Simulation summary

- AlPt2Mg4Si in #187: r²SCAN average volume per atom 17.3 Å^3/atom
- CsRu2S2 in I4/mmm: r²SCAN average volume per atom 21.6 Å^3/atom
- LaPO in #63: r²SCAN average volume per atom 19.0 Å^3/atom
- Bi4Te3Se3 in R3m: r²SCAN+D4 average volume per atom 32.3 Å^3/atom